First-principles data

SiH3CH3 adsorbed on Ni/Si-terminated NiSi(111) precovered with 6.9 Cl per nm², 1.16 nm² cell by rev-vdW-DF2 -> shortest Si-Ni distance (adsorbate Si, surface Ni) 2.82 angstrom, shortest H-Ni distance (adsorbate H, surface Ni) 1.64 angstrom, r(C–H) within the adsorbate 1.10 angstrom, r(C–Si) within the adsorbate 1.87 angstrom, longest intra-adsorbate Si-H bond length 1.57 angstrom
[CH3][N]1[SiH]2[N]([CH3])[C]12[CH3] adsorbed on Ni(111) by rev-vdW-DF2 (remark: some starts fell apart, so it may be short-lived) -> shortest Si-Ni distance (adsorbate Si, surface Ni) 2.20 angstrom, shortest H-Ni distance (adsorbate H, surface Ni) 1.57 angstrom, longest intra-adsorbate C-N bond length 1.44 angstrom, r(N–Si) within the adsorbate 1.86 angstrom, r(Si–H) within the adsorbate 1.74 angstrom, r(Si–C) within the adsorbate 2.32 angstrom